[r2SCAN+rVV10] RuCo6 [R-3], (10-11) surface, 8.3 Å film (remark: doubtful: it includes the strain energy of another functional's geometry): E_surf = 3.0 J m⁻²
[r²SCAN] Mg2HfTiP4 [P-1]: theoretical energy band gap = 0.0 eV
[HSE] Ba2ZnO3 [C2/c] (remark: doubtful: it includes the strain energy of another functional's geometry): ΔE_f = -2.3 eV per atom
[PET-OMAD-S (machine-learned potential)] Ca5Au4In [P4/mmm]: Voigt–Reuss–Hill shear modulus = 23.91 GPa, Hill-averaged Young's modulus = 61.81 GPa, elastic stiffness coefficient c11 = 74.59 GPa, elastic stiffness coefficient c12 = 35.93 GPa, elastic stiffness coefficient c13 = 39.40 GPa, elastic stiffness coefficient c33 = 68.09 GPa
[GGA-PBEsol] SrRh2P2 [P3221], neutral Rh vacancy (site 1 of 2), 30-atom cell: theoretical HOMO-LUMO gap = 0.000 eV
[GGA-PBEsol] TaV5W6 [Immm]: ΔE_f = -0.1 eV per atom
[r²SCAN] Si(010) slab [P21/m], hydrogen-terminated film, 9.6 Å thick (remark: doubtful: the cell isn't fully relaxed): E_vac − E_CBM = 3.2 eV
[HISS] Hf2TiSe6, isolated sheet: theoretical maximum bandgap in the neighbourhood of the Fermi energy = 1.276 eV, theoretical HOMO-LUMO gap = 1.276 eV
[MACE-MPA-0 (machine-learned potential)] In3NP2(110) slab [Cmc21], 11.5 Å slab: E_surf = 0.5 J m⁻²
[HSE] Hg2Zn3Te5 [Cm], (010) surface, 4.4 Å film: ionisation energy = 5.7 eV
[GGA-PBEsol] AgSn [I4/m], (110) surface, 15.0 Å film: E_surf = 0.5 J m⁻²
[r²SCAN] MgScZn3(001) slab [Cmcm], 8.7 Å slab: mean distance to the closest neighbouring atom = 2.645 Å, film thickness measured between the outermost atomic centers = 6.670 Å, minimum nearest-neighbour distance = 2.445 Å
[r²SCAN] MgCoGa2(010) slab [P21/c], 7.1 Å slab: E_surf = 1.6 J m⁻²
[mBEEF] Sc2FePt(110) slab [P4/mmm], 9.0 Å slab: magnetic moment = 0.5 μB/atom
[r²SCAN] NbCuAl2 [P4/mmm], neutral interstitial N atom (N_i), 32-atom cell, μ_i = μ_i(pure element): defect formation enthalpy ΔH_f = 0.2 eV
[r²SCAN] Rh7Pt [Fm-3m], Zn substituting for Pt, 1 in 4: DOS within ~0.4 eV of E_F = 1.326 states/eV per atom